Simulation summary

Within rev-vdW-DF2, the L12 Al3Sc(111) / one sheet of h-BN / L12 Al3Sc(111) junction (listed from the bottom up, matched at 3:16:3 surface cells, each crystal's close-packed rows turned from the last one's by 30° then 30°, the two leads aligned, taking the sheet's zigzag rows) (remark: the same calculation in r2SCAN missed its lab check; an idealized interface) is found to have a work of adhesion (between the h-BN and the upper Al3Sc) of 0.34 J/m².